Calculated properties

Ba₃SnO(110) on a Bi₄Ge₃O₁₂(110) substrate; r²SCAN+rVV10; shortest interatomic distance across the interface 2.48 Å; interface dipole potential step ΔV -2.61 eV
TaC(100) on a HfSe₂(0001) substrate; r²SCAN+rVV10; shortest interatomic distance across the interface 2.84 Å; interface dipole potential step ΔV -1.33 eV
MgSe(100) on a SiO₂(101) (P4₃2₁2) substrate; r²SCAN+rVV10; shortest interatomic distance across the interface 1.85 Å
Sr(0001) on a CaUO₄(011̄2) substrate; r²SCAN+rVV10; shortest interatomic distance across the interface 2.37 Å; interface dipole potential step ΔV -1.73 eV
P6/mmm LaCu2(10-10) on P-4m2 AlInAs2(100) [zincblende (110)]; r²SCAN+rVV10; shortest interatomic distance across the interface 2.39 Å; interface dipole potential step ΔV -0.58 eV
Fm-3m TaN(100) on P63cm GdInO3(10-10); r²SCAN+rVV10; shortest interatomic distance across the interface 1.80 Å; interface dipole potential step ΔV -0.60 eV
cubic BN(110) on a trigonal GeO₂(101̄1) substrate; r²SCAN+rVV10; shortest interatomic distance across the interface 1.43 Å
ThP(100) on an InGaO₃(112̄0) substrate; r²SCAN+rVV10; shortest interatomic distance across the interface 2.34 Å; interface dipole potential step ΔV -0.64 eV
LiPd(101̄1) on a SrV₂O₆(001) substrate; r²SCAN+rVV10; shortest interatomic distance across the interface 1.78 Å; interface dipole potential step ΔV -0.90 eV
P63/mmc Ru(0001) on P63/mmc MoSe2(0001); r²SCAN+rVV10; shortest interatomic distance across the interface 2.48 Å; interface dipole potential step ΔV 0.44 eV
Zr(0001) on a CaSc₂O₄(100) substrate; r²SCAN+rVV10; shortest interatomic distance across the interface 2.06 Å; interface dipole potential step ΔV 2.80 eV
HfTe₅(010) on a Zn₃Mo₂O₉(001) substrate; r²SCAN+rVV10; shortest interatomic distance across the interface 3.04 Å; interface dipole potential step ΔV -0.29 eV
ZrSi(111) on a cubic ZrO₂(111) substrate; r²SCAN+rVV10; shortest interatomic distance across the interface 1.80 Å; interface dipole potential step ΔV 0.48 eV
Im-3m Ra(111) on Pmn21 Ag3PS4(010); r²SCAN+rVV10; shortest interatomic distance across the interface 3.03 Å; interface dipole potential step ΔV -2.03 eV
HoMg(111) on a MgAl₂C₂(0001) substrate; r²SCAN+rVV10; shortest interatomic distance across the interface 2.49 Å; interface dipole potential step ΔV 0.48 eV
TmAu(100) on a Ta₅B₆(010) substrate; r²SCAN+rVV10; shortest interatomic distance across the interface 2.52 Å